bixbyite In$_2$O$_3$ (#206), O-Mo pair ($\mathrm{O_{i}}$–$\mathrm{Mo_{In}}$), charge +3, on the In site with 6 O at 2.13 to 2.23 Å, atom: Mo with 7 O at 1.84 to 2.10 Å, part of the defect by HSE06 ΔSCF on r2SCAN geometries (remark: such values missed their lab check, which had only other elements) → Mo 3d binding energy minus that of molybdenum substituting for indium in charge state +3 0.00 eV
amorphous Al2O3 between Mo(110) electrodes with 6.2 more O per nm², Mo atom (bonded to 1 O at 2.19 Å, 9 Mo at 2.61 to 3.12 Å and 1 Y at 3.46 Å; bonded to the added Y; in the electrode's outer plane) at Y on Al's site (2.4 Å into the amorphous Al2O3 from the electrode's outer plane) in a stack by r2SCAN ΔSCF (remark: atoms' shifts narrowly missed their lab check; one small model of the interface; the stack has a lower, rebuilt form) → E$_B$(Mo 3d, with defect) − E$_B$(Mo 3d, same atom without defect) -0.11 eV
amorphous HfO2 on monolayer MoS2, Mo atom (bonded to 5 S at 2.38 to 2.40 Å and 1 Cl at 2.47 Å; bonded to the added Cl; 3.1 Å into the monolayer MoS2 from the interface) at Cl on S's site with added H (charge +1; spin moment 1 μB; 0.6 Å into the monolayer MoS2 from the interface) in a stack by HSE06 ΔSCF on HSE06+D3(BJ) geometries (remark: atoms' shifts narrowly missed their lab check; one small model of the interface; the mean of any spin-split line) → E$_B$(Mo 3d, with defect) − E$_B$(Mo 3d, same atom without defect) 0.11 eV